Simulation summary

formula & case & functional & remark & result \\
\hline
amorphous InGaZnO4 of low density (5.24 g/cm³) & O atom (neighbours Ga at 1.90 Å (which has 4 O), Ga at 1.95 Å (4 O), Zn at 2.11 Å (4 O), In at 2.27 Å (6 O)), defect-free, quenched sample 6, 1 eV broadening, energy scale calibrated to ZnO's measured peak & LAK with a full core hole on r2SCAN geometries & such values missed their lab check; a learned potential made the glass & O K-edge absorption threshold (taken at a cross-section of 0.25 Mb) 532.79 eV; spectral centroid E$_{c}$ of the oxygen K-edge absorption in the range 528 to 548 eV 538.27 eV; oxygen K-shell absorption peak energy E$_{p}$ (only peak) 536.3 eV \\
amorphous In-Ga mixed oxide with a molar In-to-Ga ratio of 3:1 & O atom (of a hydroxyl; neighbours In at 2.18 Å (which has 6 O), In at 2.20 Å (5 O), In at 2.33 Å (6 O); H at 0.971 Å; 0.97 Å from the defect) at interstitial H (charge +1; as a hydroxyl; nearest metals In at 2.7 Å, In at 2.7 Å, In at 2.8 Å, Ga at 3.1 Å and In at 3.5 Å), 1 eV broadening, energies calibrated against the measured ZnO peak & r2SCAN with half a core hole & such values missed their lab check; a learned potential made the glass & O K-edge absorption threshold (taken at a cross-section of 0.25 Mb) 533.54 eV; spectral centroid E$_{c}$ of the oxygen K-edge absorption in the range 528 to 548 eV 539.97 eV; O K-edge XAS peak position (1st of 4 peaks) 536.8 eV; energy of the 2nd of 4 maxima in the oxygen K-edge X-ray absorption spectrum 538.7 eV; O K-edge absorption peak energy (3rd of 4 peaks) 542.1 eV; 4th peak energy in O K-XANES (of 4 peaks) 547.4 eV \\
amorphous In2O3 & O atom (of a hydroxyl; neighbours In at 2.23 Å (which has 5 O), In at 2.31 Å (5 O), In at 2.38 Å (5 O); H at 0.980 Å; 0.98 Å from the defect) at interstitial H (charge +1; as a hydroxyl; nearest metals In at 2.6 Å, In at 2.7 Å, In at 2.8 Å, In at 2.9 Å and In at 2.9 Å), 1 eV broadening, energy scale calibrated to ZnO's measured peak & r2SCAN with a full core hole & such values missed their lab check; a learned potential made the glass & O K-edge absorption threshold (taken at a cross-section of 0.25 Mb) 533.18 eV; spectral centroid E$_{c}$ of the oxygen K-edge absorption in the range 528 to 548 eV 539.18 eV; O K-edge XAS peak position (1st of 2 peaks) 536.7 eV; energy of the 2nd of 2 maxima in the oxygen K-edge X-ray absorption spectrum 538.9 eV \\
amorphous In-Ga-Zn oxide (In:Ga:Zn = 2:1:3) & mean spectrum of 8 random O atoms, defect-free, quenched sample 3, 1 eV broadening, energy scale calibrated to ZnO's measured peak & r2SCAN with half a core hole & such values missed their lab check; a learned potential made the glass & O K-edge absorption threshold (taken at a cross-section of 0.25 Mb) 532.09 eV; spectral centroid E$_{c}$ of the oxygen K-edge absorption in the range 528 to 548 eV 538.85 eV; O K-edge XAS peak position (1st of 2 peaks) 535.1 eV; energy of the 2nd of 2 maxima in the oxygen K-edge X-ray absorption spectrum 537.8 eV \\
amorphous In-Ga oxide (In:Ga = 1:5) & O atom (of a hydroxyl; neighbours Ga at 1.87 Å (which has 4 O), Ga at 1.99 Å (5 O); H at 0.969 Å; 0.97 Å from the defect) at interstitial H (charge +1; as a hydroxyl; nearest metals Ga at 2.4 Å, Ga at 2.5 Å, Ga at 2.6 Å, Ga at 3.0 Å and Ga at 3.4 Å), 1 eV broadening, energy scale calibrated to ZnO's measured peak & r2SCAN with half a core hole & such values missed their lab check; a learned potential made the glass & O K-edge absorption threshold (taken at a cross-section of 0.25 Mb) 534.47 eV; spectral centroid E$_{c}$ of the oxygen K-edge absorption in the range 528 to 548 eV 540.67 eV; O K-edge XAS peak position (1st of 3 peaks) 537.1 eV; energy of the 2nd of 3 maxima in the oxygen K-edge X-ray absorption spectrum 541.0 eV; O K-edge absorption peak energy (3rd of 3 peaks) 543.3 eV \\
amorphous In-Zn mixed oxide with a molar In-to-Zn ratio of 1:2 & O atom (neighbours Zn at 1.89 Å (which has 4 O), In at 2.06 Å (6 O), In at 2.09 Å (6 O)), quenched sample no. 5, free of defects, convolved with a 1 eV broadening function, energies calibrated on the observed peak of ZnO & r2SCAN with half a core hole & such values missed their lab check; a learned potential made the glass & O K-edge absorption threshold (taken at a cross-section of 0.25 Mb) 531.22 eV; spectral centroid E$_{c}$ of the oxygen K-edge absorption in the range 528 to 548 eV 538.89 eV; O K-edge XAS peak position (1st of 3 peaks) 532.9 eV; energy of the 2nd of 3 maxima in the oxygen K-edge X-ray absorption spectrum 539.1 eV; O K-edge absorption peak energy (3rd of 3 peaks) 545.3 eV \\
amorphous In-Ga mixed oxide with a molar In-to-Ga ratio of 1:1 & O atom (neighbours Ga at 1.83 Å (which has 4 O), In at 2.08 Å (5 O), In at 2.22 Å (6 O)), quenched sample no. 5, free of defects, convolved with a 1 eV broadening function, energies calibrated on the observed peak of ZnO & r2SCAN with a full core hole & such values missed their lab check; a learned potential made the glass & O K-edge absorption threshold (taken at a cross-section of 0.25 Mb) 531.73 eV; spectral centroid E$_{c}$ of the oxygen K-edge absorption in the range 528 to 548 eV 538.51 eV; O K-edge XAS peak position (1st of 4 peaks) 533.1 eV; energy of the 2nd of 4 maxima in the oxygen K-edge X-ray absorption spectrum 536.5 eV; O K-edge absorption peak energy (3rd of 4 peaks) 539.3 eV; 4th peak energy in O K-XANES (of 4 peaks) 543.0 eV \\
amorphous Ga-Zn mixed oxide with a molar Ga-to-Zn ratio of 2:1 & O atom (neighbours Ga at 1.84 Å (which has 4 O), Ga at 1.84 Å (4 O), Zn at 2.05 Å (4 O); 2.13 Å from the defect) at an O vacancy (charge +2; the missing O was bonded to 1 Ga and 2 Zn; nearest metals Ga at 1.9 Å, Zn at 2.9 Å, Ga at 2.9 Å, Zn at 3.0 Å and Zn at 3.1 Å), 1 eV broadening, energies calibrated against the measured ZnO peak & LAK with a full core hole on r2SCAN geometries & such values missed their lab check; a learned potential made the glass & O K-edge absorption threshold (taken at a cross-section of 0.25 Mb) 532.37 eV; spectral centroid E$_{c}$ of the oxygen K-edge absorption in the range 528 to 548 eV 538.82 eV; O K-edge XAS peak position (1st of 4 peaks) 533.8 eV; energy of the 2nd of 4 maxima in the oxygen K-edge X-ray absorption spectrum 536.6 eV; O K-edge absorption peak energy (3rd of 4 peaks) 540.4 eV; 4th peak energy in O K-XANES (of 4 peaks) 545.3 eV \\
amorphous indium gallium zinc oxide with an atomic ratio of In:Ga:Zn = 3:1:1 & O atom (neighbours Ga at 1.83 Å (which has 4 O), Zn at 1.93 Å (4 O), In at 2.16 Å (5 O)), quenched sample no. 6, free of defects, convolved with a 1 eV broadening function, energies calibrated on the observed peak of ZnO & r2SCAN with a full core hole & such values missed their lab check; a learned potential made the glass & O K-edge absorption threshold (taken at a cross-section of 0.25 Mb) 531.85 eV; spectral centroid E$_{c}$ of the oxygen K-edge absorption in the range 528 to 548 eV 538.72 eV; O K-edge XAS peak position (1st of 2 peaks) 534.3 eV; energy of the 2nd of 2 maxima in the oxygen K-edge X-ray absorption spectrum 538.3 eV \\
amorphous indium gallium zinc oxide with an atomic ratio of In:Ga:Zn = 3:2:1 & O atom (of a hydroxyl; neighbours Zn at 2.05 Å (which has 5 O), In at 2.16 Å (6 O), In at 2.63 Å (6 O); H at 0.975 Å; 0.97 Å from the defect) at interstitial H (charge +1; as a hydroxyl; nearest metals Zn at 2.4 Å, Ga at 2.5 Å, In at 2.6 Å, In at 2.9 Å and Ga at 3.0 Å), 1 eV broadening, energies calibrated against the measured ZnO peak & LAK with a full core hole on r2SCAN geometries & such values missed their lab check; a learned potential made the glass & O K-edge absorption threshold (taken at a cross-section of 0.25 Mb) 533.30 eV; spectral centroid E$_{c}$ of the oxygen K-edge absorption in the range 528 to 548 eV 539.23 eV; O K-edge XAS peak position (1st of 2 peaks) 535.6 eV; energy of the 2nd of 2 maxima in the oxygen K-edge X-ray absorption spectrum 539.0 eV \\
amorphous indium gallium zinc oxide with an atomic ratio of In:Ga:Zn = 10:1:1 & O atom (of a hydroxyl; neighbours Zn at 1.99 Å (which has 5 O), In at 2.25 Å (6 O), In at 2.33 Å (5 O); H at 0.988 Å; 0.99 Å from the defect) at interstitial H (charge +1; as a hydroxyl; nearest metals Zn at 2.5 Å, In at 2.8 Å, In at 2.9 Å, In at 2.9 Å and In at 3.0 Å), 1 eV broadening, energies calibrated against the measured ZnO peak & r2SCAN with half a core hole & such values missed their lab check; a learned potential made the glass & O K-edge absorption threshold (taken at a cross-section of 0.25 Mb) 533.25 eV; spectral centroid E$_{c}$ of the oxygen K-edge absorption in the range 528 to 548 eV 540.08 eV; O K-edge XAS peak position (1st of 2 peaks) 535.0 eV; energy of the 2nd of 2 maxima in the oxygen K-edge X-ray absorption spectrum 540.4 eV \\
amorphous In-Zn mixed oxide with a molar In-to-Zn ratio of 5:1 & O atom (neighbours In at 2.03 Å (which has 6 O), In at 2.04 Å (5 O), In at 2.10 Å (5 O)), quenched sample no. 3, free of defects, convolved with a 1 eV broadening function, energies calibrated on the observed peak of ZnO & LAK with a full core hole on r2SCAN geometries & such values missed their lab check; a learned potential made the glass & O K-edge absorption threshold (taken at a cross-section of 0.25 Mb) 531.47 eV; spectral centroid E$_{c}$ of the oxygen K-edge absorption in the range 528 to 548 eV 538.46 eV; O K-edge XAS peak position (1st of 3 peaks) 536.1 eV; energy of the 2nd of 3 maxima in the oxygen K-edge X-ray absorption spectrum 537.7 eV; O K-edge absorption peak energy (3rd of 3 peaks) 546.5 eV \\
amorphous In-Zn oxide (In:Zn = 2:1) & O atom (neighbours In at 2.09 Å (which has 4 O), In at 2.17 Å (6 O), In at 2.24 Å (6 O), In at 2.31 Å (6 O)), defect-free, quenched sample 1, 1 eV broadening, energy scale calibrated to ZnO's measured peak & r2SCAN with half a core hole & such values missed their lab check; a learned potential made the glass & O K-edge absorption threshold (taken at a cross-section of 0.25 Mb) 531.35 eV; spectral centroid E$_{c}$ of the oxygen K-edge absorption in the range 528 to 548 eV 538.29 eV; O K-edge XAS peak position (1st of 2 peaks) 533.4 eV; energy of the 2nd of 2 maxima in the oxygen K-edge X-ray absorption spectrum 538.7 eV \\
amorphous Ga-Zn mixed oxide with a molar Ga-to-Zn ratio of 1:1 & O atom (neighbours Zn at 1.87 Å (which has 4 O), Zn at 2.01 Å (4 O), Zn at 2.01 Å (4 O), Zn at 2.08 Å (4 O)), quench 8, defect-free, rearranged to lower energy, 1 eV broadening, energies calibrated to expt. ZnO peak & r2SCAN with a full core hole & such values missed their lab check; a learned potential made the glass & O K-edge absorption threshold (taken at a cross-section of 0.25 Mb) 532.03 eV; spectral centroid E$_{c}$ of the oxygen K-edge absorption in the range 528 to 548 eV 538.83 eV; O K-edge XAS peak position (1st of 3 peaks) 535.0 eV; energy of the 2nd of 3 maxima in the oxygen K-edge X-ray absorption spectrum 538.2 eV; O K-edge absorption peak energy (3rd of 3 peaks) 544.6 eV \\
amorphous indium gallium zinc oxide with an atomic ratio of In:Ga:Zn = 1:3:2 & O atom (of a hydroxyl; neighbours Ga at 1.88 Å (which has 4 O), In at 2.14 Å (5 O); H at 1.007 Å; 1.01 Å from the defect) at interstitial H (charge +1; as a hydroxyl; nearest metals Ga at 2.4 Å, In at 2.7 Å, In at 2.7 Å, Ga at 3.0 Å and Zn at 3.3 Å), 1 eV broadening, energies calibrated against the measured ZnO peak & r2SCAN with half a core hole & such values missed their lab check; a learned potential made the glass & O K-edge absorption threshold (taken at a cross-section of 0.25 Mb) 533.36 eV; spectral centroid E$_{c}$ of the oxygen K-edge absorption in the range 528 to 548 eV 540.47 eV; oxygen K-shell absorption peak energy E$_{p}$ (only peak) 540.3 eV \\
amorphous indium gallium zinc oxide with an atomic ratio of In:Ga:Zn = 2:2:1 & O atom (neighbours Zn at 1.91 Å (which has 4 O), Zn at 1.95 Å (5 O), In at 2.05 Å (5 O)), quench 5, defect-free, rearranged to lower energy, 1 eV broadening, energies calibrated to expt. ZnO peak & r2SCAN with half a core hole & such values missed their lab check; a learned potential made the glass & O K-edge absorption threshold (taken at a cross-section of 0.25 Mb) 530.78 eV; spectral centroid E$_{c}$ of the oxygen K-edge absorption in the range 528 to 548 eV 538.55 eV; O K-edge XAS peak position (1st of 5 peaks) 532.2 eV; energy of the 2nd of 5 maxima in the oxygen K-edge X-ray absorption spectrum 534.5 eV; O K-edge absorption peak energy (3rd of 5 peaks) 536.3 eV; 4th peak energy in O K-XANES (of 5 peaks) 541.3 eV \\
amorphous In-Ga mixed oxide with a molar In-to-Ga ratio of 1:2 & O atom (neighbours Ga at 1.87 Å (which has 4 O), Ga at 1.95 Å (6 O), In at 2.14 Å (5 O)), quenched sample no. 7, free of defects, convolved with a 1 eV broadening function, energies calibrated on the observed peak of ZnO & r2SCAN with half a core hole & such values missed their lab check; a learned potential made the glass & O K-edge absorption threshold (taken at a cross-section of 0.25 Mb) 531.96 eV; spectral centroid E$_{c}$ of the oxygen K-edge absorption in the range 528 to 548 eV 539.02 eV; O K-edge XAS peak position (1st of 4 peaks) 534.6 eV; energy of the 2nd of 4 maxima in the oxygen K-edge X-ray absorption spectrum 538.0 eV; O K-edge absorption peak energy (3rd of 4 peaks) 542.7 eV; 4th peak energy in O K-XANES (of 4 peaks) 547.0 eV \\
glassy Ga$_{2}$O$_{3}$ & O atom (neighbours Ga at 1.78 Å (which has 4 O), Ga at 1.83 Å (5 O)), quenched sample no. 7, free of defects, convolved with a 1 eV broadening function, energies calibrated on the observed peak of ZnO & LAK with a full core hole on r2SCAN geometries & such values missed their lab check; a learned potential made the glass & O K-edge absorption threshold (taken at a cross-section of 0.25 Mb) 532.00 eV; spectral centroid E$_{c}$ of the oxygen K-edge absorption in the range 528 to 548 eV 538.20 eV; O K-edge XAS peak position (1st of 3 peaks) 534.5 eV; energy of the 2nd of 3 maxima in the oxygen K-edge X-ray absorption spectrum 536.6 eV; O K-edge absorption peak energy (3rd of 3 peaks) 540.7 eV \\